First-principles data

## CoGa2 in Cmcm
r2SCAN+rVV10 results
volume: 13 Å³ per atom

## HfTiNb2Ge2 in I4mm, (100) surface, film thickness 7.6 Å
r2SCAN meta-GGA results
mean distance to the nearest neighbour: 2.680 Å
distance between the film's outermost nuclei: 6.071 Å
shortest distance between two atoms: 2.583 Å

## LaCuPdSb2 in Cmme, Si replacing Sb (Si_Sb) (4-fold site), sublattice concentration 1/12
r2SCAN+SOC results
remark: doubtful: it includes the strain energy of another functional's geometry
substitution energy: 0.1 eV

## Ba6RhSb2 in P31m, neutral Ba vacancy (12-fold site), 27-atom cell, from the pure elements
HSE06 hybrid DFT results
remark: doubtful: it includes the strain energy of another functional's geometry
defect formation energy: -0.1 eV

## Mn2CoNi5 in P4/mmm, neutral vacancy on the Mn sublattice (V_Mn) (next to 12 Ni), periodic cell with 32 atoms
r2SCAN meta-GGA results
density of states within about 0.4 eV of the Fermi level: 0.719 states/eV per atom
spin polarisation near the Fermi level: -49.05 %
net spin moment of the cell: 46.22 μB
largest spin moment on one atom: 3.691 μB

## Pt2NiGe4 in R-3m, (11-20) surface, film thickness 7.8 Å
HSE06 hybrid DFT results
calculated band gap: 0.0 eV

## TiTa2Ru5Al2 in P4/mmm, (101) surface, film thickness 12.1 Å
DFT (PBEsol) results
surface energy: 3.2 J/m²

## MgCd6Se6Te in R3m, neutral vacancy on the Cd sublattice (V_Cd) (site 5 of 6), 42 atoms per supercell, pure elements as reference
TM results
remark: doubtful: it includes the strain energy of another functional's geometry
defect formation energy: 3.3 eV

## Sc4IrCoNi2 in R-3m, (11-20) surface, 6.6 Å film
GAM results
density of states within about 0.2 eV of the Fermi level: 0.762 states/eV per atom

## Pd3In in Pm-3m, Sr replacing In (Sr_In), sublattice concentration 1/8
DFT (PBEsol) results
density of states within about 0.4 eV of the Fermi level: 0.738 states/eV per atom

## SrY2Ni4Ga2 in C2/m
HSE06 hybrid DFT results
density of states within about 0.2 eV of the Fermi level: 0.435 states/eV per atom

## Ba2Mn3As2O2 in I4/mmm, (100) surface, film thickness 5.9 Å
PBEsol+DMFT results
remark: not the ground state
largest lasting moment of a d shell in the paramagnet: 4.682 μB
largest instantaneous moment of a d shell: 4.714 μB

## Zn4CuAg3 in R-3m
DFT (PBEsol) results
volume: 15 Å³ per atom

## CuSn2, film with its surfaces parallel to the (001) planes, approximately 12 Å thick
HSE12 results
density of states within about 0.2 eV of the Fermi level: 0.360 states/eV per atom

## orthorhombic-I HfO2, (010) surface, film thickness 15.0 Å
HSE06 hybrid DFT results
calculated smallest direct gap: 5.455 eV
lab value: bulk HfO2 (phase not stated): smallest direct gap = 5.9 eV

## Sr3Al2Hf3O12 in R3, neutral O vacancy (site 1 of 4), 40-atom cell, from the pure elements
DFT (PBEsol) results
defect formation energy: 6.5 eV